Compound  Case  Functional  Remark  ¹⁷O QCC (C_Q) [MHz]
amorphous InGaZnO₄ generated with a cooling rate of 270 K/ps  O atom (bonded to 2 Ga and 1 Zn at 1.86 to 1.94 Å), non-defective cell, melt-quench realization 2  r2SCAN with semicore states  such values missed their lab check; a learned potential made the glass  5.36